Simulation summary

When the (010) surface of Mg2SeS [Pnma] is calculated with r2SCAN meta-GGA, the specific surface energy is 0.57 J m⁻².
When the (100) surface of beta-PbO2 [P42/mnm] is calculated with r2SCAN meta-GGA, the specific surface energy is 0.95 J m⁻².